## clean tungsten (110) surface, tetrakis(ethylmethylamido)hafnium adsorbed on a full inhibitor layer of butanethiol (bound by BuSH → C4H9S* + ½ H2; 6.1 per nm²), less one molecule per cell,, at a gas pressure of 10 Pa, in a 1.48 nm² simulation cell
transition-state theory on optB88-vdW//r2SCAN+rVV10 results
remark: not checked against measurements; the reference layer relaxed to a lower form; with estimated vibrations
log10 of the equilibrium fractional coverage by the intact molecule, ignoring reactions (250 °C): -8.2